With HSE06+D3, we obtain for SiH$_4$ (No. 15) (at a pressure of 6 GPa) a calculated band gap of 5.32 eV.

With RS-DDH, we obtain for C$_{10}$H$_{10}$Br$_6$IN$_2$P (No. 12) a calculated band gap of 2.48 eV.

With r2SCAN, we obtain for Ge$_2$SnO$_4$ (No. 12) a calculated band gap of 2.00 eV.

Calculations on Mo$_6$InSi (No. 123) with r2SCAN yield a calculated band gap of 0.00 eV.

Calculations on Li$_2$Cu$_2$O$_3$ (No. 141) with HSE06 yield a calculated band gap of 0.00 eV.

With HSE06, we obtain for Al3SbAs2 (P-3m1) (P-3m1 order with 33% unlike pairs) a calculated band gap of 0.00 eV.

Calculations on Mg$_2$ZnO$_3$ (No. 164) with HSE06 yield a calculated band gap of 4.85 eV.

Calculations on Ti$_2$NbTe$_4$ (No. 12) (ε$_{biax}$ = +2.25% in the (001) plane) with HSE06 yield a calculated band gap of 0.00 eV.

With BLYP, we obtain for Hf$_2$V$_2$SiGe (No. 65) a calculated band gap of 0.00 eV.

With PBEsol+DMFT, we obtain for MnFe$_5$Ga$_4$ (No. 123) a calculated band gap of 0.00 eV.

Calculations on IrF$_4$ (No. 43) (at a pressure of 2.5 GPa) with LDA yield a calculated band gap of 0.00 eV.

Calculations on calcium ferrite-type CaAl$_2$O$_4$ (ε$_{biax}$ = +1.5% in the (001) plane) with HSE06 yield a calculated band gap of 6.87 eV.

With PBEsol0, we obtain for C$_9$H$_4$IN$_3$S$_2$ (No. 14) a calculated band gap of 3.01 eV.

Calculations on AgIn (No. 99) (input structure: Cmm2, No. 35) with SCAN yield a calculated band gap of 0.00 eV.

Calculations on Cu3ZnAl2 (Imma) (-2.4% biaxial strain in the (001) plane) with WC yield a calculated band gap of 0.00 eV.

With ωB97X, we obtain for C10H7Sb3 (P-1) a calculated band gap of 5.49 eV.